| Formula | Symmetry | Method | Remark | Bulk modulus B$_0$ [GPa] |
|---|---|---|---|---|
| CdZn$_2$BeTe$_4$ | P-42m | PET-OMAD-S+D3(BJ) (machine-learned potential) | - | 56 |
| CaIr2BP | I4mm | PET-OMat-S (machine-learned potential) | - | 79 |
| GaTi$_2$ | P6$_3$/mmc | DFT (r2SCAN) | - | 130 |
| CoIn2 | P4/mmm | DFT-PBEsol | - | 104 |
| Cs2CuAuCl6 | I4/mmm | MACE-MPA-0 (machine-learned potential) | - | 14 |
| KAsS$_2$ | P-3m1 | DFT (LDA) | - | 55 |
| Al$_4$CuRu | R-3m | hybrid DFT (HSE06) | - | 104 |
| Ru$_2$W$_2$CN | Imm2 | PET-OMAD-S (machine-learned potential) | - | 314 |
| TaNb3Ru4 | Imm2 | PET-OMAD-S (machine-learned potential) | - | 241 |
| ZnLaSi | I4$_1$md | hybrid DFT (HSE06) | - | 79 |
| TiCuGaAl | Pmmm | PET-OMAD-S (machine-learned potential) | - | 114 |
| TaSn$_3$C | Pm-3m | hybrid DFT (HSE06) | - | 103 |
| Ba2PtO4 | Pbam | DFT-PBEsol | - | 95 |
| SnZrNbWS$_8$ | P-1 | DFT-PBEsol | - | 36 |
| SrCa5O6 | C2/m | DFT-PBEsol | - | 111 |
| CaSr$_5$O$_6$ | C2/m | PET-MAD-S 1.6 (machine-learned potential) | - | 92 |
| MnFeIr2 | I-4m2 | DFT-PBEsol | doubtful | 277 |
| MgB2S4 | I4/m | DFT-PBEsol | - | 40 |
| Cs2KLa3Te5Se | P1 | PET-MAD-S 1.6 (machine-learned potential) | - | 27 |
| Cd$_4$RbP$_2$Sb | R-3m | DFT-PBEsol | - | 39 |
| RuSbAs | Pmn2$_1$ | PET-OMat-S (machine-learned potential) | - | 126 |
| Sn$_5$Si$_7$ | P3m1 | DFT-PBEsol | - | 63 |
| TiNb2Rh3 | P4/mmm | DFT-PBEsol | - | 234 |
| Zn$_2$Cd$_3$Te$_5$ | I-4m2 | PET-OMAD-S (machine-learned potential) | - | 42 |
| ZnMg$_4$Se$_5$ | R3m | DFT-PBEsol | - | 51 |
| Ge$_7$C | Pmm2 | SevenNet-0 (machine-learned potential) | doubtful: it relaxed to a cell whose proportions differ from the given one's by over 8% | 57 |
| Zn$_4$BeTe$_5$ | R3m | DFT-PBEsol | - | 52 |
| SrCa2P2 | P-3m1 | PET-OMAD-S+D3(BJ) (machine-learned potential) | - | 43 |
| Zr2MgIn | Cmmm | DFT-PBEsol | - | 89 |
| Ca$_4$Si$_2$SeS$_7$ | Pm | DFT-PBEsol | - | 40 |
| AlSc$_6$N$_7$ | I4/mmm | DFT-PBEsol | - | 215 |
| In$_6$NP$_4$As | P3m1 | PET-OMat-S (machine-learned potential) | - | 60 |